We ran PBEsol+U+V (U and V by linear response) on Mg<sub>2</sub>VO<sub>3</sub> in Imm2 (element: V) and found that its DFT+U+V bandgap E<sub>g</sub> (PBEsol functional) is 2.98 eV.

When Co<sub>2</sub>U<sub>5</sub>O<sub>12</sub> in P-1 is calculated with r²SCAN+U (remark: the magnetic order is undecided), the largest local moment is 2.58 μ_B, the volume magnetization μ<sub>0M</sub> is 0.00 T and the energetic preference for ferromagnetism over the lowest-lying alternative ordering is -1 meV per magnetic atom.

We ran GGA-PBE on BaLaAlO<sub>4</sub> in I4mm (compare: structure) and found that its electronic band gap at the PBE level is 2.79 eV.

We ran r²SCAN+D4 on AlSi<sub>2</sub>O<sub>5</sub>(OH) in P1 (non-spin-polarized) and found that its heat of formation is -2.75 eV atom⁻¹. When Al2Si4O10(OH)2 (pyrophyllite, P-1) is measured, the formation enthalpy is -1347.4 kcal/mol, or -2.9214 eV/atom.

When NaTbO<sub>2</sub> in C2/m is calculated with r²SCAN, the heat of formation is -3.06 eV atom⁻¹.

We ran GGA-PBE on RbTlLuF5 in C2221 and found that its cell volume per atom is 19.4 Å³/atom.

We ran r²SCAN+rVV10 on Tl<sub>2</sub>CaSnTe<sub>4</sub> in I-42m and found that its D<sub>calc</sub> is 6.66 g/cm^3 and its cohesive energy is 3.22 eV atom⁻¹.

When NaPd<sub>2</sub>Tl in P6<sub>3</sub>/mmc is calculated with r²SCAN, the theoretical bandgap energy is 0.00 eV.